Within r2SCAN ΔSCF on HSE06 geometries, an O atom (bonded to 3 Si at 1.76 to 1.84 Å; 2.8 Å from the defect's centre; 2.9 Å into the amorphous SiO2 from the interface at the Ga face (0001) of GaN) at an O vacancy (charge +2; 4.4 Å into the amorphous SiO2 from the interface at the Ga face (0001) of GaN) in a stack of SiO2 on the polar faces of GaN (remark: atoms' shifts narrowly missed their lab check; one small model of the interface; includes a wider rearrangement of the stack; atoms move off their sites; the defect has rebonded away from its first site) is found to have a ΔEB(O 1s) referenced to the average line position inside the a-SiO2 layer without the defect of 1.86 eV.

An O atom (bonded to 2 Si at 1.62 to 1.63 Å with an angle of 139°; 3.3 Å from the defect's centre; 1.6 Å into the amorphous SiO2 from the interface) at a Si dangling bond (backed by three Si, a centre of the Pb family) (charge 0; spin moment 1 μB; 1.3 Å into the Si from the interface) in a stack of (001)Si/SiO2 structure (model no. 2) was studied in HSE06 ΔSCF (remark: atoms' shifts narrowly missed their lab check; one small model of the interface; the mean of any spin-split line), where its ΔEB(O 1s) referenced to the average line position inside the a-SiO2 layer without the defect equals -0.66 eV.

Within LAK ΔSCF on r2SCAN geometries, a random atom in amorphous In-Zn oxide (In:Zn = 1:3) (defect-free) (remark: not checked against measurements; a learned potential made the glass) is found to have a chemical shift of the O 1s binding energy with respect to its average in the defect-free film, averaged over the 11 O atoms bound to 1 In and 3 Zn of 0.01 eV, a mean O 1s binding energy of the 6 sites bound to 4 Zn minus that of all O atoms in the defect-free film of 0.21 eV, a mean Zn 2p core-level binding-energy shift over 8 sites (relative to the Zn mean in the defect-free film) of -0.05 eV, a minimum ΔEB(Zn 2p) over 8 sites, referenced to the mean for Zn in the defect-free film of -0.45 eV, a Zn 2p core-level shift (CLS) from the mean Zn 2p BE of the defect-free film, maximum across 8 sites of 0.25 eV and a Zn 2p binding energy shift scatter (1σ, 8 sites) of 0.24 eV.

Within r2SCAN ΔSCF, an O atom (neighbours Ga at 1.80 Å (which has 4 O), Zn at 1.92 Å (4 O), In at 2.16 Å (5 O); 3.18 Å from the defect) at an O vacancy holding one H (charge +1; as H on metal; the missing O was bonded to 2 In, 1 Ga and 1 Zn; nearest metals Ga at 1.8 Å, Zn at 2.0 Å, In at 2.5 Å, In at 3.1 Å and In at 3.7 Å) in amorphous InGaZnO4 of low density (5.24 g/cm³) (remark: not checked against measurements; a learned potential made the glass; without the cell's charged background, about 0.2 eV higher per unit of positive charge) is found to have a ΔBE(O 1s) relative to the O mean in the defect-free film of -0.87 eV.

Within HSE06 ΔSCF on r2SCAN geometries, an O atom (neighbours Ga at 1.82 Å (which has 4 O), Ga at 2.05 Å (5 O), In at 2.19 Å (5 O); 2.48 Å from the defect) at an O vacancy holding one H (charge -1; as H on metal; the missing O was bonded to 1 In and 2 Ga; nearest metals In at 1.5 Å, Ga at 1.7 Å, Ga at 2.7 Å, Ga at 3.5 Å and In at 3.7 Å) in amorphous In-Ga-O with In:Ga = 1:1 (remark: not checked against measurements; a learned potential made the glass; metals trap two of the electrons, and in HSE06 such forms are almost never as stable as charge +1; without the cell's charged background, about 0.2 eV higher per unit of positive charge) is found to have a ΔBE(O 1s) relative to the O mean in the defect-free film of -0.63 eV.

Within HSE06 ΔSCF, an O atom (bonded to 3 Al at 1.73 to 1.89 Å; 2.9 Å from the defect's centre; 3.2 Å into the amorphous Al2O3 from the interface) at an O vacancy with added N (charge -1; 5.3 Å into the amorphous Al2O3 from the interface) in a stack of amorphous Al2O3 film on amorphous In3GaZn2O8 (remark: atoms' shifts narrowly missed their lab check; one small model of the interface; includes this model's interface dipole) is found to have a ΔEB(O 1s) referenced to the average line position inside the a-In3GaZn2O8 layer without the defect of 0.17 eV.

An O atom (bonded to 2 Si at 1.58 to 1.84 Å with an angle of 115°; 1.8 Å from the defect's centre; 3.0 Å into the amorphous SiO2 from the interface at the Si face (0001) of 4H-SiC) at a Si dangling bond (backed by three O) (charge -1; 4.7 Å into the amorphous SiO2 from the interface at the Si face (0001) of 4H-SiC) in a stack of SiO2 on the polar faces of 4H-SiC was studied in PBEsol ΔSCF on HSE06 geometries (remark: atoms' shifts narrowly missed their lab check; one small model of the interface), where its ΔEB(O 1s) referenced to the average line position inside the a-SiO2 layer without the defect equals -2.58 eV, its initial-state component of the O 1s binding-energy shift, referenced to the average peak position inside the pristine a-SiO2 equals -1.87 eV and its core-hole relaxation contribution to the O 1s chemical shift vs. the defect-free a-SiO2 interior average equals -0.71 eV.

An O atom (bonded to 3 Hf at 2.07 to 2.16 Å; 2.0 Å from the defect's centre; 3.6 Å into the monoclinic HfO2(010) from the electrode's outer plane) at an O vacancy (2.0 Å into the monoclinic HfO2(010) from the electrode's outer plane) in a stack of metal-insulator-metal stack of monoclinic (010) HfO2 with (001) TiN electrodes was studied in r2SCAN ΔSCF (remark: atoms' shifts narrowly missed their lab check; one small model of the interface; the stack has a lower, rebuilt form; the shift's zero is unsure by a few tenths of an eV), where its O 1s binding energy shift referenced to the average in defect-free monoclinic HfO2(010) at 3–5.5 Å from the metal equals -0.32 eV.

An O atom (bonded to 2 Al at 1.72 to 1.74 Å with an angle of 149°; 1.6 Å from the defect's centre; 5.1 Å into the amorphous Al2O3 from the interface) at an O vacancy (charge +2; 4.5 Å into the amorphous Al2O3 from the interface) in a stack of overlayer of Al2O3 on (001)-oriented In0.5Ga0.5As terminated by cations was studied in PBEsol ΔSCF on HSE06 geometries (remark: atoms' shifts narrowly missed their lab check; one small model of the interface; the alloy is an ordered stand-in), where its ΔEB(O 1s) referenced to the average line position inside the a-Al2O3 layer without the defect equals -0.10 eV, its initial-state component of the O 1s binding-energy shift, referenced to the average peak position inside the pristine a-Al2O3 equals 0.29 eV and its core-hole relaxation contribution to the O 1s chemical shift vs. the defect-free a-Al2O3 interior average equals -0.39 eV.

Within RPBE ΔSCF on r2SCAN+rVV10 geometries, an O atom (bonded to H and C, and to Cu of the surface) of intact adsorbed EtOH on pristine copper (100) substrate (0.99 nm⁻² coverage) (remark: not checked against measurements) is found to have a core-level O 1s binding-energy shift (relative to O bonded to H and C in gaseous EtOH, after adding the adsorbate-free surface's work function) of -1.39 eV.

Within HSE06 ΔSCF on r2SCAN geometries, F_O in alpha-Al2O3 (charge +1, atom: O with 4 Al at 1.87 to 1.96 Å, 2.6 Å from the defect) (remark: such values missed their lab check) is found to have an O 1s XPS chemical shift relative to the defect-free host of 0.63 eV.

Within LAK ΔSCF on r2SCAN geometries, an O atom (bonded to 4 Al at 1.89 to 2.03 Å; 3.9 Å into the amorphous Al2O3 from the electrode's outer plane) in a stack of TiN(001)–amorphous Al2O3–TiN(001) junction (remark: atoms' shifts narrowly missed their lab check; one small model of the interface; the stack has a lower, rebuilt form; the shift's zero is unsure by a few tenths of an eV) is found to have an O 1s core-level shift with respect to the mean binding energy in a-Al2O3 3–5.5 Å from the metal of 0.10 eV.

Within PBEsol ΔSCF on HSE06 geometries, an O atom (bonded to 1 Si at 1.65 Å and 2 Hf at 2.09 to 2.12 Å; 2.4 Å from the defect's centre; 0.2 Å into the monoclinic HfO2 from the interface) at an O vacancy (charge 0; 2.6 Å into the monoclinic HfO2 from the interface) in a stack of monoclinic HfO2(001) on amorphous SiO2 (remark: atoms' shifts narrowly missed their lab check; one small model of the interface) is found to have an O 1s BE shift vs. the mean BE inside defect-free m-HfO2 of 0.50 eV, an O 1s binding-energy shift excluding final-state screening, referenced to the average inside monoclinic HfO2 without the defect of -0.02 eV and a final-state relaxation contribution to the O 1s BE shift relative to the average for atoms inside pristine monoclinic HfO2 of 0.52 eV.

Within r2SCAN ΔSCF on r2SCAN+rVV10 geometries, an O atom (bonded to C) of intact adsorbed CO on pristine iridium (111) substrate (0.98 nm⁻² coverage) (remark: not checked against measurements) is found to have a BE(O 1s) + Φ(adsorbate-free surface) − BE(O 1s, O bonded to C in CO gas) of -5.01 eV, an initial-state term of ΔEB(O 1s) relative to O attached to C in CO gas, after adding the work function Φ of the adsorbate-free surface of -0.34 eV and an O 1s BE shift due to final-state effects, referenced to O bound to C in CO vapor (WF of the adsorbate-free surface added to the BE) of -4.67 eV.

Within PBEsol ΔSCF on HSE06 geometries, an O atom (bonded to 2 Al at 1.84 to 1.94 Å and 2 Zn at 2.04 to 2.09 Å; 3.1 Å from the defect's centre; 0.1 Å into the amorphous Al2O3 from the interface) at C on O's site with added H (charge 0; spin moment 1 μB; 1.4 Å into the amorphous InGaZn4O7 from the interface) in a stack of amorphous Al2O3 film on amorphous InGaZn4O7 (remark: atoms' shifts narrowly missed their lab check; one small model of the interface; the mean of any spin-split line; includes a wider rearrangement of the stack; a lower structure may be missing; includes this model's interface dipole) is found to have a ΔEB(O 1s) referenced to the average line position inside the a-InGaZn4O7 layer without the defect of 0.18 eV.

Within HSE06 ΔSCF on r2SCAN geometries, Te_O in monoclinic ZrO2 (space group P2_1/c) (charge 0, on the O site with 3 Zr at 2.05 to 2.16 Å, atom: O with 4 Zr at 2.05 to 2.28 Å, 4.4 Å from the defect) (remark: such values missed their lab check) is found to have an O 1s core-level shift relative to the same site in the perfect crystal of 0.37 eV and an O 1s core-level shift with respect to the site-averaged pristine bulk value of 0.62 eV.

An O atom (neighbours Zn at 1.92 Å (which has 4 O), Ga at 1.97 Å (5 O), In at 2.06 Å (5 O); 2.42 Å from the defect) at an O vacancy holding one H (charge -1; as H on metal; the missing O was bonded to 2 In and 2 Zn; nearest metals Zn at 1.9 Å, In at 1.9 Å, Zn at 2.3 Å, In at 2.6 Å and Zn at 3.7 Å) in amorphous In-Ga-Zn-O (In:Ga:Zn = 2:1:3) was studied in r2SCAN ΔSCF (remark: not checked against measurements; a learned potential made the glass; it may ionize in a larger cell; metals trap two of the electrons, and in HSE06 such forms are almost never as stable as charge +1; without the cell's charged background, about 0.2 eV higher per unit of positive charge), where its ΔBE(O 1s) relative to the O mean in the defect-free film equals -0.81 eV.

An O atom (bonded to Ru; one of 2 alike) of intact adsorbed RuO4 on hydroxylated m-HfO2(-111) with terminal and bridging OH coverages of 2.3 and 2.3 nm⁻² (0.76 nm⁻² coverage) was studied in r2SCAN ΔSCF on r2SCAN+rVV10 geometries (remark: not checked against measurements; less sure, as electrons probably drifted into a level that the hole pulls down), where its O 1s core-level shift with respect to Ru-bound O in gaseous RuO4 equals -3.16 eV and its final-state component ΔE_final of the O 1s shift from O bonded to Ru in RuO4 gas equals -2.46 eV.

An O atom (bonded to C, and to Mo of the surface) of intact adsorbed benzaldehyde on pristine molybdenum (110) substrate (0.89 nm⁻² coverage) was studied in PBEsol ΔSCF on r2SCAN+rVV10 geometries (remark: not checked against measurements), where its core-level O 1s binding-energy shift (relative to O bonded to C in gaseous benzaldehyde, after adding the adsorbate-free surface's work function) equals -1.67 eV.

Within HSE06 ΔSCF on r2SCAN geometries, Va_O in romarchite (SnO) (charge +2, atom: O with 4 Sn at 2.16 to 2.42 Å, 2.5 Å from the defect) (remark: such values missed their lab check) is found to have an O 1s XPS chemical shift relative to the defect-free host of 0.39 eV.

Zn on La's site in hexagonal La2O3 (space group P-3m1) (charge -1, atom: O with 5 La at 2.42 to 2.81 Å, 3.5 Å from the defect) was studied in HSE06 ΔSCF on r2SCAN geometries (remark: such values missed their lab check), where its O 1s core-level shift relative to the same site in the perfect crystal equals -0.36 eV and its O 1s core-level shift with respect to the site-averaged pristine bulk value equals -0.62 eV.

An O atom (in ClMoO2; bonded to Mo; accepting an H bond from O) of the adsorbed product of the step O-H* + MoO2Cl2 → O-MoO2Cl* + HCl on OH-terminated anatase TiO2(001) (4.7 terminal OH nm⁻²) (0.78 nm⁻² coverage) was studied in PBEsol ΔSCF on r2SCAN+rVV10 geometries (remark: not checked against measurements; the real surface's full reconstruction is left out; the product may have lower forms), where its O 1s core-level shift with respect to Mo-bound O in gaseous MoO2Cl2 equals -1.45 eV.

Within r2SCAN ΔSCF, an O atom (of a hydroxyl; neighbours Ga at 2.05 Å (which has 4 O), Zn at 2.07 Å (4 O), In at 2.28 Å (5 O); H at 0.970 Å; 0.97 Å from the defect) at interstitial H (charge -1; as a hydroxyl; nearest metals Ga at 2.3 Å, Zn at 2.3 Å, In at 2.6 Å, Ga at 2.8 Å and Ga at 3.0 Å) in amorphous In-Ga-Zn-O (In:Ga:Zn = 1:2:1) (remark: a learned potential made the glass; it may ionize in a larger cell; metals trap two of the electrons, and in HSE06 such forms are almost never as stable as charge +1; without the cell's charged background, about 0.2 eV higher per unit of positive charge) is found to have a ΔBE(O 1s) relative to the O mean in the defect-free film of 1.95 eV.

Within r2SCAN ΔSCF, an O atom (neighbours Zn at 1.94 Å (which has 5 O), In at 2.04 Å (6 O), In at 2.05 Å (5 O); 3.16 Å from the defect) at an O vacancy (charge 0; the missing O was bonded to 3 In and 1 Zn; nearest metals In at 1.9 Å, In at 2.0 Å, In at 2.4 Å, Zn at 2.7 Å and Ga at 3.6 Å) in amorphous In-Ga-Zn-O (In:Ga:Zn = 4:1:1) (remark: not checked against measurements; a learned potential made the glass; it may ionize in a larger cell) is found to have a ΔBE(O 1s) relative to the O mean in the defect-free film of -0.77 eV.

Within PBEsol ΔSCF on HSE06 geometries, the mean line of the regular O atoms inside the amorphous SiO2 in a stack of o-Hf0.5Zr0.5O2(100) on a-SiO2 (remark: one small model of the interface; the alloy is an ordered stand-in; includes this model's interface dipole) is found to have a shift in oxygen 1s binding energy from the average for atoms inside the orthorhombic-phase Hf0.5Zr0.5O2 of 1.84 eV.

Within LAK ΔSCF on r2SCAN geometries, a hydroxyl's O at interstitial H (charge -1; with two electrons trapped on metals) in amorphous In-Zn-O with In:Zn = 1:2 (remark: a learned potential made the glass; without the cell's charged background, about 0.2 eV higher per unit of positive charge; most sites may ionize in a larger cell; some sites include a lasting rearrangement of the glass; most sites are probably less stable than at charge +1) is found to have a mean O 1s core-level binding-energy shift over 8 sites (relative to the O mean in the defect-free film) of 1.28 eV, a minimum ΔEB(O 1s) over 8 sites, referenced to the mean for O in the defect-free film of 0.70 eV and an O 1s core-level shift (CLS) from the mean O 1s BE of the defect-free film, maximum across 8 sites of 2.20 eV.

An O atom (bonded to 1 Ga at 1.89 Å, 2 Zn at 1.91 to 2.20 Å and 1 In at 2.09 Å; 2.9 Å into the amorphous InGaZnO4 from the interface) in a stack of amorphous InGaZnO4 capped with amorphous SiO2 (model no. 2) was studied in r2SCAN ΔSCF on HSE06 geometries (remark: atoms' shifts narrowly missed their lab check; one small model of the interface), where its O 1s core-level shift with respect to the mean binding energy in the a-InGaZnO4 interior equals 0.01 eV.

An O atom (bonded to 1 Zn at 1.92 Å and 2 In at 2.06 to 2.10 Å; 3.2 Å from the defect's centre; 4.6 Å into the amorphous InGaZnO4 from the interface) at an O vacancy (charge 0; 5.2 Å into the amorphous InGaZnO4 from the interface) in a stack of amorphous HfO2 film on amorphous InGaZnO4 was studied in r2SCAN ΔSCF on HSE06 geometries (remark: atoms' shifts narrowly missed their lab check; one small model of the interface), where its EB(O 1s, with defect) − EB(O 1s, same atom without defect) equals -0.30 eV.

An O atom (of a hydroxyl; neighbours Ga at 1.95 Å (which has 4 O), Zn at 2.08 Å (4 O), Zn at 2.10 Å (5 O); H at 0.992 Å; 0.99 Å from the defect) at interstitial H (charge -1; as a hydroxyl; nearest metals Ga at 2.3 Å, Ga at 2.4 Å, Zn at 2.6 Å, Zn at 2.6 Å and Zn at 2.6 Å) in amorphous In-Ga-Zn-O (In:Ga:Zn = 2:1:1) was studied in LAK ΔSCF on r2SCAN geometries (remark: a learned potential made the glass; it may ionize in a larger cell; metals trap two of the electrons, and in HSE06 such forms are almost never as stable as charge +1; without the cell's charged background, about 0.2 eV higher per unit of positive charge), where its ΔBE(O 1s) relative to the O mean in the defect-free film equals 1.62 eV.

Va_La in rhombohedral LaAlO3 (charge -3, atom: O with 2 Al at 1.86 to 1.87 Å and 3 La at 2.59 to 2.66 Å, 2.7 Å from the defect) was studied in HSE06 ΔSCF on r2SCAN geometries (remark: such values missed their lab check), where its O 1s XPS chemical shift relative to the defect-free host equals -0.62 eV.

Within PBEsol ΔSCF on r2SCAN geometries, Se_O in β-Ga2O3 (charge 0, on the O site with 3 Ga at 1.84 to 1.94 Å, atom: O with 4 Ga at 1.89 to 2.11 Å, 2.9 Å from the defect) (remark: such values missed their lab check) is found to have an O 1s core-level shift relative to the same site in the perfect crystal of -0.27 eV and an O 1s core-level shift with respect to the site-averaged pristine bulk value of -0.16 eV.

An As_Si-O_i pair in alpha-quartz SiO2 (charge -1, atom: O with 1 Si at 1.70 Å and 1 As at 1.79 Å, part of the defect) was studied in PBEsol ΔSCF on r2SCAN geometries (remark: such values missed their lab check), where its O 1s XPS chemical shift relative to the defect-free host equals -2.40 eV.